First-principles data

## monoclinic Mn2Ga2Sn in C2/m, #12
r2SCAN + spin-orbit coupling results
MAE density: 0.26 MJ/m³
E_MCA: 0.073 meV per magnetic atom

## monoclinic Pd6AuSn in C2/m, #12
r2SCAN results
principal component of the electric field gradient at the gold site: -0.53 ×10²¹ V/m²
asymmetry parameter η of the Au EFG tensor: 0.56
magnitude of e²qQ/h at the Au site: 7.00 MHz
maximum gold nuclear quadrupole resonance (NQR) frequency: 3.68 MHz